Computed values

Q³ α-cristobalite SiO2(101) surface (4.9 SiOH nm⁻²), band of the rock of CH3 bonded to Si (the 2nd highest in wavenumber of 3 such; one mode per cell) at the reacting site after the step O-H* + SiMe3(OEt) → O-SiMe2(OEt)* + CH4, 1.6 nm² cell
functional: rev-vdW-DF2
remark: not checked against measurements; the product may have lower forms
infrared intensity per cell for polarization perpendicular to the surface: 2.8 km/mol